compound; system; method; remark; result
amorphous SiO₂ surface bearing 4.1 OH groups per nm²; "bis(ethylcyclopentadienyl)ruthenium adsorbed on a full inhibitor layer of phenol (bound by phenol + OH* → C6H5O* + H2O; 4.1 per nm²), less one molecule per cell,, surface cell area 1.45 nm², p = 10 Pa"; transition-state theory on rev-vdW-DF2//r2SCAN+rVV10; "not checked against measurements; one patch of a glass that a learned potential made; the slab has a lower form; with estimated vibrations"; log10 of the equilibrium fractional coverage by the intact molecule at 250 °C, ignoring reactions -7.8
amorphous HfO₂ surface bearing 6.7 OH groups per nm²; "HfCl4 adsorbed on a full inhibitor layer of butylamine (bound by BuNH2 + OH* → C4H10N* + H2O; 4.2 per nm²), surface cell area 1.19 nm², p = 10 Pa"; transition-state theory on optB88-vdW//r2SCAN+rVV10; "not checked against measurements; it binds more strongly between the inhibitors; one patch of a glass that a learned potential made; rates may be too high at low temperature; with estimated vibrations"; log10 of the equilibrium fractional coverage by the intact molecule at 250 °C, ignoring reactions -7.0
TiN (100), bare; "MoCl5 adsorbed on a full inhibitor layer of 1,2-ethanedithiol (bound by ethanedithiol → C2H5S2* + ½ H2; 3.4 per nm²), surface cell area 1.78 nm², p = 10 Pa"; transition-state theory on rev-vdW-DF2//r2SCAN+rVV10; "not checked against measurements; it binds more strongly between the inhibitors; its electronic state is in doubt; the adsorbed precursor is ionized, so this holds only at about one per cell; the reference layer relaxed to a lower form; with estimated vibrations"; log10 of the equilibrium fractional coverage by the intact molecule at 400 °C, ignoring reactions -2.7